DFT results

Task: estimate the r²SCAN+rVV10 result for Ag$_2$HgGeTe$_2$S$_2$ in Fmm2, no. 42.
Answer: ρ$_{calc}$ 6.20 g/cc

Task: estimate the r²SCAN result for strontium cyanate in R3c, no. 161.
Answer: ρ$_{calc}$ 3.32 g/cc

Q: What does r²SCAN give for BaSr$_3$Ca$_2$Mo$_2$O$_{12}$ in R3m, no. 160?
A: The ρ$_{calc}$ is 5.03 g/cc.

Task: estimate the r²SCAN+rVV10 result for strontium tetrafluoroborate in P$\bar{3}$m1, no. 164 (remark: elastically unstable).
Answer: ρ$_{calc}$ 3.17 g/cc

Task: estimate the r²SCAN result for Ag$_6$Cu$_6$Sb$_4$SeS$_{12}$ in I$\bar{4}$3m, no. 217.
Answer: ρ$_{calc}$ 5.32 g/cc

Task: estimate the r²SCAN result for Y$_2$Cu$_2$SnSi in P$\bar{6}$m2, no. 187.
Answer: ρ$_{calc}$ 6.15 g/cc

Q: What does r²SCAN+rVV10 give for BiInS$_2$ in P2, no. 3?
A: The ρ$_{calc}$ is 6.44 g/cc.

Task: estimate the r²SCAN result for Ag3RuF8 in C222 (remark: elastically unstable).
Answer: ρ$_{calc}$ 4.42 g/cc